DFT results

beta-Y2Si2O7 (C2/m)
functional: PBEsol
electron band mass: 0.51 m0

LaLuAl2O6 (R3), biaxially strained by +1% in the (0001) plane, cell otherwise fixed
functional: optB88-vdW
remark: doubtful
electron band mass: 0.48 m0

h-BN (P6_3/mmc), [11-20]–[1-100] shear strain: +1.12%
functional: rev-vdW-DF2
electron band mass: 0.53 m0

LiSiH3O3 (Pna2_1)
functional: r2SCAN+D3(BJ)
electron band mass: 1.13 m0